Simulation summary

Within DFT (LDA), K6SbBi [P-6m2] (remark: doubtful: it includes the strain energy of another functional's geometry) is found to have a formation energy from the elements of -0.48 eV/atom. Within rVV10, GeSc4Te7 [P-3m1] is found to have a formation energy from the elements of -0.96 eV/atom. InBNP [Cm] was studied in DFT (PBEsol), where its formation energy from the elements equals 0.04 eV/atom. Within DFT (PBE), ordered GaP0.25As0.75 [Amm2] is found to have a formation energy from the elements of -0.36 eV/atom. Mn3SnC [R-3m] was studied in DFT (PBE), where its formation energy from the elements equals -0.08 eV/atom. Within PET-OMAD-S (machine-learned potential), Ca2Sb [I4/mmm] is found to have a formation energy from the elements of -0.92 eV/atom. Within PW91, AgPbF6 [P-1] (remark: doubtful: it includes the strain energy of another functional's geometry) is found to have a formation energy from the elements of -1.60 eV/atom. Ge2SnZrO6 [Fm-3m] was studied in MACE-MPA-0 (machine-learned potential), where its formation energy from the elements equals -1.65 eV/atom. ordered Sn0.2Si0.3Ge0.5 [R3m] was studied in DFT (r2SCAN) (remark: doubtful: it includes the strain energy of another functional's geometry), where its formation energy from the elements equals 0.09 eV/atom. Within PBEsol+D3, NaCuH2O2 [C2] (remark: doubtful: it includes the strain energy of another functional's geometry) is found to have a formation energy from the elements of -0.99 eV/atom. Within r²SCAN+D4+SOC, K2AuF5 [Cmcm] (remark: doubtful: it includes the strain energy of another functional's geometry) is found to have a formation energy from the elements of -2.12 eV/atom. Within MACE-MPA-0 (machine-learned potential), SnZn2O3 [P3m1] is found to have a formation energy from the elements of -1.36 eV/atom.